Calculated properties

When Li$_8$Mg (space group R-3, No. 148) is calculated with r²SCAN, the shear elastic modulus is 6 GPa and the modulus of elasticity is 15 GPa.

We ran r2SCAN, at 300 K with vibrations on BaRh6B4 (space group P6/mmm) and found that its V(300 K) from r2SCAN with phonon contributions is 14.53 Å3/atom.